Crystal & System & Theory & Remark & Result \\
\hline
CHCHCHCHC* → CHCHCH* + CHC* on Si-terminated PtSi(011) (b < a < c) & - & harmonic transition-state theory on rev-vdW-DF2 & this method missed its lab check on barriers; the surface itself rearranges & log10 k_fwd (s⁻¹) at 200 °C -2.6; log10 k_fwd (s⁻¹) at 300 °C 0.3; log10 k_fwd (s⁻¹) at 400 °C 2.3 \\
the reaction Mo((CH3)3CN)2(N(CH3)2)2* → Mo((CH3)3CN)(N(CH3)2)2* + (CH3)3CN* on Mo(110) precovered with 3.4 N(CH3)2 per nm² & 1.75 nm² cell & harmonic transition-state theory on r2SCAN+rVV10//rev-vdW-DF2 & the same calculation in rev-vdW-DF2 missed its lab check on clean surfaces' barriers; may be too fast, as any rise to the separated fragments isn't counted & log10 k_fwd (s⁻¹) at 200 °C -2.1; log10 k_fwd (s⁻¹) at 300 °C -0.9; log10 k_fwd (s⁻¹) at 400 °C -0.1; log₁₀ of the reaction probability per gas-surface collision at 300 °C, without blocking by the layer -14.5 \\
Si(CH3)2* → SiCH3* + CH3* on Al-terminated θ-CuAl2(001) & - & harmonic transition-state theory on r2SCAN+rVV10//rev-vdW-DF2 & the same calculation in rev-vdW-DF2 missed its lab check on barriers & log10 k_fwd (s⁻¹) at 200 °C 2.3; log10 k_fwd (s⁻¹) at 300 °C 4.1; log10 k_fwd (s⁻¹) at 400 °C 5.4; lg(k_rev/s⁻¹) at 300 °C, site-normalised, unit coverages 5.1 \\
the reaction CH3C(O)NCH2* → CH3C(O)NCH* + H* on Rh(111) & - & harmonic transition-state theory on RPBE//rev-vdW-DF2 & - & log10 k_fwd (s⁻¹) at 200 °C 6.2; log10 k_fwd (s⁻¹) at 300 °C 7.4; log10 k_fwd (s⁻¹) at 400 °C 8.3; lg(k_rev/s⁻¹) at 300 °C, site-normalised, unit coverages 7.5; log10 of the fraction of gas-phase collisions with the surface that lead to reaction at 300 °C -2.7 \\
the reaction Ir(CH2CHCH2)(CH2CCH2)* → Ir(CH2CHCH2)* + CH2CCH2* on Ir(211) & - & harmonic transition-state theory on RPBE//rev-vdW-DF2 & - & log10 k_fwd (s⁻¹) at 200 °C 5.3; log10 k_fwd (s⁻¹) at 300 °C 6.7; log10 k_fwd (s⁻¹) at 400 °C 7.7; lg(k_rev/s⁻¹) at 300 °C, site-normalised, unit coverages 3.7 \\
TiSi(210) surface step from TiI4* + H* to TiI3* + HI* (reaction on the Si-terminated slab, bulk cell b < c < a) & - & harmonic transition-state theory on RPBE//rev-vdW-DF2 & probably too high; no saddle, and the path may rise further & log10 of the site-normalized forward rate constant in s⁻¹ at unit coverages, 200 °C -3.5; log10 of the site-normalized forward rate constant in s⁻¹ at unit coverages, 300 °C -0.3; log10 of the site-normalized forward rate constant in s⁻¹ at unit coverages, 400 °C 1.9; lg(k_rev/s⁻¹) at 300 °C, site-normalised, unit coverages 4.1 \\
SiIN(CH3)2* dissociation to N(CH3)2* and SiI* on the silicon-terminated (021) surface of C49-phase TiSi2 (a < c < b setting) & - & harmonic transition-state theory on RPBE//rev-vdW-DF2 & - & log10 k_fwd (s⁻¹) at 200 °C 11.3; log10 k_fwd (s⁻¹) at 300 °C 11.7; log10 k_fwd (s⁻¹) at 400 °C 11.9; lg(k_rev/s⁻¹) at 300 °C, site-normalised, unit coverages 8.5 \\
the reaction CH2C(O)CHC(CH)O* → CH2C(O)CHC(C)O* + H* on Co(0001) & - & harmonic transition-state theory on rev-vdW-DF2 & this method missed its lab check on barriers & log10 k_fwd (s⁻¹) at 200 °C 7.7; log10 k_fwd (s⁻¹) at 300 °C 8.7; log10 k_fwd (s⁻¹) at 400 °C 9.4; lg(k_rev/s⁻¹) at 300 °C, site-normalised, unit coverages 8.7 \\
the reaction MoO(OH)Cl2* → MoOCl2* + OH* on Mo/N-terminated β-Mo2N(001) & - & harmonic transition-state theory on RPBE//rev-vdW-DF2 & - & log10 k_fwd (s⁻¹) at 200 °C 2.2; log10 k_fwd (s⁻¹) at 300 °C 4.2; log10 k_fwd (s⁻¹) at 400 °C 5.6; lg(k_rev/s⁻¹) at 300 °C, site-normalised, unit coverages 10.7 \\
*CH3CH → *CH2CH + *H on Al3Ti(110) (Al-terminated) & - & harmonic transition-state theory on rev-vdW-DF2 & this method missed its lab check on barriers & log10 k_fwd (s⁻¹) at 200 °C 2.3; log10 k_fwd (s⁻¹) at 300 °C 4.1; log10 k_fwd (s⁻¹) at 400 °C 5.3; lg(k_rev/s⁻¹) at 300 °C, site-normalised, unit coverages 7.2 \\
reaction Ru(tmm)(CO)3* → Ru(CH2C(CH)CH2)(CO)3* + H* on Ru(0001) precovered with 1.9 tmm per nm² & 1.59 nm² cell, tmm: trimethylenemethane & harmonic transition-state theory on r2SCAN+rVV10//rev-vdW-DF2 & the same calculation in rev-vdW-DF2 missed its lab check on clean surfaces' barriers; may be too fast, as any rise to the separated fragments isn't counted & log10 k_fwd (s⁻¹) at 200 °C 9.1; log10 k_fwd (s⁻¹) at 300 °C 9.8; log10 k_fwd (s⁻¹) at 400 °C 10.3; log₁₀ of the reaction probability per gas-surface collision at 300 °C, without blocking by the layer 0.0 \\
reaction Al(C2H5)2(Cp)* → Al(C2H5)(Cp)* + C2H5* on Al/Rh-terminated RhAl(110) & - & harmonic transition-state theory on rev-vdW-DF2 & this method missed its lab check on barriers & log10 k_fwd (s⁻¹) at 200 °C 10.8; log10 k_fwd (s⁻¹) at 300 °C 11.2; log10 k_fwd (s⁻¹) at 400 °C 11.4; lg(k_rev/s⁻¹) at 300 °C, site-normalised, unit coverages 8.4; log10 of the fraction of gas-phase collisions with the surface that lead to reaction at 300 °C 0.0 \\
the reaction Co(iPr-dad)* → Co(CH3CH(CH3)NCHCHNC(CH3)CH3)* + H* on Al/Co-terminated CoAl(110) & iPr-dad: 1,4-diisopropyl-1,4-diazabutadiene & harmonic transition-state theory on optB88-vdW//rev-vdW-DF2 & the same calculation in rev-vdW-DF2 missed its lab check on barriers & log10 k_fwd (s⁻¹) at 200 °C 12.2; log10 k_fwd (s⁻¹) at 300 °C 12.3; log10 k_fwd (s⁻¹) at 400 °C 12.4; lg(k_rev/s⁻¹) at 300 °C, site-normalised, unit coverages 7.9 \\
reaction OH* → H* + O* on Si-terminated tetragonal MoSi2(112) precovered with 14.5 O per nm² & 1.24 nm² cell & harmonic transition-state theory on optB88-vdW//rev-vdW-DF2 & the same calculation in rev-vdW-DF2 missed its lab check on clean surfaces' barriers; the surface itself rearranges; the layer rearranges into a lower form than its reference; the layer has a lower arrangement that the search missed; counts from the reactant's rearranged layer; the top may be too high, as its layer is in a higher form than the reactant's; may include a further rebuilding of the surface & log10 k_fwd (s⁻¹) at 200 °C 0.4; log10 k_fwd (s⁻¹) at 300 °C 2.5; log10 k_fwd (s⁻¹) at 400 °C 4.0 \\
*CHNH2 → *CHNH + *H on Al3Ta(110) (Al-terminated) & - & harmonic transition-state theory on RPBE//rev-vdW-DF2 & - & log10 k_fwd (s⁻¹) at 200 °C -0.1; log10 k_fwd (s⁻¹) at 300 °C 2.2; log10 k_fwd (s⁻¹) at 400 °C 3.9; lg(k_rev/s⁻¹) at 300 °C, site-normalised, unit coverages 0.5 \\
Ta(NH2)(HI)I* → Ta(NH2)I* + HI* on the N-terminated ε-TaN(10-11) surface & - & harmonic transition-state theory on r2SCAN+rVV10//rev-vdW-DF2 & the same calculation in rev-vdW-DF2 missed its lab check on barriers; only an estimate, as no saddle converged & log10 k_fwd (s⁻¹) at 200 °C 8.8; log10 k_fwd (s⁻¹) at 300 °C 9.5; log10 k_fwd (s⁻¹) at 400 °C 10.0; lg(k_rev/s⁻¹) at 300 °C, site-normalised, unit coverages 5.3 \\